First-principles data

r2SCAN run on IrGe (space group P6_3/mmc, No. 194) finished: unscreened Drude ħω_p = 6.97 eV, lowest bare plasma energy over all polarisations = 6.06 eV, lowest-energy plasmon = 19.88 eV, −Re(ε)/Im(ε) at a wavelength of 633 nm = 0.55, solar absorptivity of the opaque material = 36 %, fraction of daylight transmitted by a 10-nm-thick film = 29 %
r2SCAN run on CaGaSi (space group P6_3/mmc, No. 194) finished: unscreened Drude ħω_p = 3.81 eV, lowest bare plasma energy over all polarisations = 2.64 eV, lowest-energy plasmon = 13.63 eV, solar absorptivity of the opaque material = 56 %, fraction of daylight transmitted by a 10-nm-thick film = 34 %, width of the hyperbolic region = 0.00 eV
r2SCAN run on ZrAu8 (space group I4/mmm, No. 139) finished: unscreened Drude ħω_p = 4.45 eV, lowest bare plasma energy over all polarisations = 4.19 eV, lowest-energy plasmon = 10.70 eV, −Re(ε)/Im(ε) at a wavelength of 633 nm = 0.67, solar absorptivity of the opaque material = 37 %, fraction of daylight transmitted by a 10-nm-thick film = 40 %
r2SCAN run on Ac4AgO7 (space group C2/m) finished: unscreened Drude ħω_p = 1.87 eV, lowest bare plasma energy over all polarisations = 0.04 eV, lowest-energy plasmon = 1.50 eV, interband absorption onset energy = 4.30 eV, above-plasmon transparency window width = 2.80 eV, solar absorptivity of the opaque material = 78 %
r²SCAN+rVV10 run on KSn2I6 (space group C2/m, No. 12) finished: unscreened Drude ħω_p = 2.57 eV, lowest bare plasma energy over all polarisations = 0.14 eV, lowest-energy plasmon = 2.16 eV, interband absorption onset energy = 1.44 eV, above-plasmon transparency window width = 0.00 eV, solar absorptivity of the opaque material = 72 %
r2SCAN run on LaMg11Al (space group C2/m, No. 12) finished: unscreened Drude ħω_p = 4.29 eV, lowest bare plasma energy over all polarisations = 3.63 eV, lowest-energy plasmon = 11.10 eV, −Re(ε)/Im(ε) at a wavelength of 633 nm = 1.1, solar absorptivity of the opaque material = 24 %, fraction of daylight transmitted by a 10-nm-thick film = 20 %
r2SCAN run on Pd2AgSe (space group Cmcm, No. 63) finished: unscreened Drude ħω_p = 4.72 eV, lowest bare plasma energy over all polarisations = 4.29 eV, −Re(ε)/Im(ε) at a wavelength of 633 nm = 0.22, solar absorptivity of the opaque material = 37 %, fraction of daylight transmitted by a 10-nm-thick film = 30 %, width of the hyperbolic region = 0.00 eV
r2SCAN run on BaAg4F12 (space group Im-3m, No. 229) finished: unscreened Drude ħω_p = 3.75 eV, lowest-energy plasmon = 3.50 eV, above-plasmon transparency window width = 3.47 eV, −Re(ε)/Im(ε) at a wavelength of 633 nm = 3.4, solar absorptivity of the opaque material = 28 %, fraction of daylight transmitted by a 10-nm-thick film = 88 %
r2SCAN run on SrPdIn6 (space group P4/mmm, No. 123) finished: unscreened Drude ħω_p = 5.45 eV, lowest bare plasma energy over all polarisations = 4.20 eV, lowest-energy plasmon = 11.10 eV, −Re(ε)/Im(ε) at a wavelength of 633 nm = 0.38, solar absorptivity of the opaque material = 34 %, fraction of daylight transmitted by a 10-nm-thick film = 19 %
r2SCAN run on Y3Rh2PtIn3 (space group P-62m, No. 189) finished: unscreened Drude ħω_p = 3.64 eV, lowest bare plasma energy over all polarisations = 2.84 eV, lowest-energy plasmon = 11.83 eV, solar absorptivity of the opaque material = 41 %, fraction of daylight transmitted by a 10-nm-thick film = 28 %, width of the hyperbolic region = 0.00 eV
r2SCAN run on Y6BiSe3S2 (space group C2/m, No. 12) finished: unscreened Drude ħω_p = 3.30 eV, lowest bare plasma energy over all polarisations = 2.73 eV, lowest-energy plasmon = 16.64 eV, −Re(ε)/Im(ε) at a wavelength of 633 nm = 0.55, solar absorptivity of the opaque material = 47 %, fraction of daylight transmitted by a 10-nm-thick film = 65 %
r2SCAN run on Zr6MoRh5 (space group Cmmm) finished: unscreened Drude ħω_p = 4.28 eV, lowest bare plasma energy over all polarisations = 4.12 eV, lowest-energy plasmon = 11.49 eV, −Re(ε)/Im(ε) at a wavelength of 633 nm = 0.05, solar absorptivity of the opaque material = 40 %, fraction of daylight transmitted by a 10-nm-thick film = 25 %
r2SCAN run on Ca2Ni4InSn3 (space group P-4m2, No. 115) finished: unscreened Drude ħω_p = 4.63 eV, lowest bare plasma energy over all polarisations = 3.91 eV, lowest-energy plasmon = 12.59 eV, −Re(ε)/Im(ε) at a wavelength of 633 nm = 0.50, solar absorptivity of the opaque material = 37 %, fraction of daylight transmitted by a 10-nm-thick film = 38 %
r2SCAN run on Hf2S3 (space group R-3) finished: unscreened Drude ħω_p = 3.21 eV, lowest bare plasma energy over all polarisations = 1.62 eV, lowest-energy plasmon = 20.38 eV, −Re(ε)/Im(ε) at a wavelength of 633 nm = 0.36, solar absorptivity of the opaque material = 57 %, fraction of daylight transmitted by a 10-nm-thick film = 70 %
r2SCAN run on ordered Zr1.5Ti0.5Cu (space group P4/mmm, No. 123) finished: unscreened Drude ħω_p = 3.63 eV, lowest bare plasma energy over all polarisations = 2.76 eV, lowest-energy plasmon = 15.73 eV, −Re(ε)/Im(ε) at a wavelength of 633 nm = 0.33, solar absorptivity of the opaque material = 38 %, fraction of daylight transmitted by a 10-nm-thick film = 27 %
r2SCAN run on Ca8IrPd2 (space group C2/m) finished: unscreened Drude ħω_p = 2.69 eV, lowest bare plasma energy over all polarisations = 2.51 eV, lowest-energy plasmon = 9.43 eV, −Re(ε)/Im(ε) at a wavelength of 633 nm = 0.63, solar absorptivity of the opaque material = 41 %, fraction of daylight transmitted by a 10-nm-thick film = 45 %
r²SCAN+rVV10 run on CaZrSb (space group I4/mmm, No. 139) finished: unscreened Drude ħω_p = 3.31 eV, lowest bare plasma energy over all polarisations = 1.64 eV, lowest-energy plasmon = 15.07 eV, solar absorptivity of the opaque material = 56 %, fraction of daylight transmitted by a 10-nm-thick film = 47 %, width of the hyperbolic region = 0.44 eV
r2SCAN run on Ca6RhAu5 (space group Immm, No. 71) finished: unscreened Drude ħω_p = 5.59 eV, lowest bare plasma energy over all polarisations = 5.48 eV, lowest-energy plasmon = 10.77 eV, −Re(ε)/Im(ε) at a wavelength of 633 nm = 1.0, solar absorptivity of the opaque material = 32 %, fraction of daylight transmitted by a 10-nm-thick film = 47 %
r2SCAN run on Zr6MoZn (space group I4/mmm, No. 139) finished: unscreened Drude ħω_p = 3.51 eV, lowest bare plasma energy over all polarisations = 2.91 eV, lowest-energy plasmon = 15.95 eV, −Re(ε)/Im(ε) at a wavelength of 633 nm = 0.24, solar absorptivity of the opaque material = 36 %, fraction of daylight transmitted by a 10-nm-thick film = 20 %
r2SCAN run on LaNi (space group Pnma, No. 62) finished: unscreened Drude ħω_p = 3.13 eV, lowest bare plasma energy over all polarisations = 2.60 eV, lowest-energy plasmon = 10.10 eV, −Re(ε)/Im(ε) at a wavelength of 633 nm = 0.09, solar absorptivity of the opaque material = 40 %, fraction of daylight transmitted by a 10-nm-thick film = 20 %
r2SCAN run on VIr3 (space group Pmmn, No. 59) finished: unscreened Drude ħω_p = 4.30 eV, lowest bare plasma energy over all polarisations = 3.83 eV, solar absorptivity of the opaque material = 35 %, fraction of daylight transmitted by a 10-nm-thick film = 7 %, width of the hyperbolic region = 0.00 eV, mean imaginary part of the interband dielectric function from 800 to 2500 nm = 45
r2SCAN run on Au2AlBi (space group R-3m, No. 166) finished: unscreened Drude ħω_p = 7.47 eV, lowest bare plasma energy over all polarisations = 7.06 eV, lowest-energy plasmon = 9.74 eV, −Re(ε)/Im(ε) at a wavelength of 633 nm = 0.68, solar absorptivity of the opaque material = 26 %, fraction of daylight transmitted by a 10-nm-thick film = 17 %
r2SCAN run on Pt3CuAg2 (space group P-3m1, No. 164) finished: unscreened Drude ħω_p = 6.98 eV, lowest bare plasma energy over all polarisations = 5.13 eV, lowest-energy plasmon = 22.36 eV, −Re(ε)/Im(ε) at a wavelength of 633 nm = 0.62, solar absorptivity of the opaque material = 30 %, fraction of daylight transmitted by a 10-nm-thick film = 28 %
r²SCAN+rVV10 run on Sn4AsTe3 (space group P4/mmm) finished: unscreened Drude ħω_p = 3.92 eV, lowest bare plasma energy over all polarisations = 2.59 eV, lowest-energy plasmon = 15.06 eV, −Re(ε)/Im(ε) at a wavelength of 633 nm = 0.58, solar absorptivity of the opaque material = 31 %, fraction of daylight transmitted by a 10-nm-thick film = 12 %
r2SCAN run on PdAsS (space group P213) finished: unscreened Drude ħω_p = 2.93 eV, lowest-energy plasmon = 20.26 eV, solar absorptivity of the opaque material = 50 %, fraction of daylight transmitted by a 10-nm-thick film = 38 %, mean imaginary part of the interband dielectric function from 800 to 2500 nm = 26
r2SCAN run on Mg4InGa (space group C2/m) finished: unscreened Drude ħω_p = 7.63 eV, lowest bare plasma energy over all polarisations = 7.22 eV, lowest-energy plasmon = 11.89 eV, −Re(ε)/Im(ε) at a wavelength of 633 nm = 1.2, solar absorptivity of the opaque material = 17 %, fraction of daylight transmitted by a 10-nm-thick film = 12 %
r2SCAN run on La2ZrPd9 (space group P4/mmm, No. 123) finished: unscreened Drude ħω_p = 3.87 eV, lowest-energy plasmon = 9.91 eV, solar absorptivity of the opaque material = 51 %, fraction of daylight transmitted by a 10-nm-thick film = 13 %, width of the hyperbolic region = 0.00 eV, mean imaginary part of the interband dielectric function from 800 to 2500 nm = 5.9
r2SCAN run on YAl (space group Cmcm, No. 63) finished: unscreened Drude ħω_p = 2.62 eV, lowest bare plasma energy over all polarisations = 1.90 eV, lowest-energy plasmon = 13.49 eV, −Re(ε)/Im(ε) at a wavelength of 633 nm = 0.18, solar absorptivity of the opaque material = 42 %, fraction of daylight transmitted by a 10-nm-thick film = 27 %
r2SCAN run on Ca2PdGa3 (space group P6_3/mmc, No. 194) finished: unscreened Drude ħω_p = 4.28 eV, lowest bare plasma energy over all polarisations = 4.08 eV, lowest-energy plasmon = 13.35 eV, −Re(ε)/Im(ε) at a wavelength of 633 nm = 0.60, solar absorptivity of the opaque material = 38 %, fraction of daylight transmitted by a 10-nm-thick film = 30 %
r2SCAN run on Ti3GeO (space group Cmcm, No. 63) finished: unscreened Drude ħω_p = 2.92 eV, lowest bare plasma energy over all polarisations = 2.20 eV, lowest-energy plasmon = 17.51 eV, −Re(ε)/Im(ε) at a wavelength of 633 nm = 0.05, solar absorptivity of the opaque material = 43 %, fraction of daylight transmitted by a 10-nm-thick film = 24 %
r2SCAN run on ordered Ba0.5Sr0.5Zn2 (space group Imm2, No. 44) finished: unscreened Drude ħω_p = 3.31 eV, lowest bare plasma energy over all polarisations = 3.10 eV, lowest-energy plasmon = 10.38 eV, −Re(ε)/Im(ε) at a wavelength of 633 nm = 0.15, solar absorptivity of the opaque material = 37 %, fraction of daylight transmitted by a 10-nm-thick film = 24 %
r2SCAN run on Pt4Sn5 (space group P6_3/mmc, No. 194) finished: unscreened Drude ħω_p = 6.03 eV, lowest bare plasma energy over all polarisations = 4.01 eV, lowest-energy plasmon = 14.90 eV, −Re(ε)/Im(ε) at a wavelength of 633 nm = 0.17, solar absorptivity of the opaque material = 36 %, fraction of daylight transmitted by a 10-nm-thick film = 27 %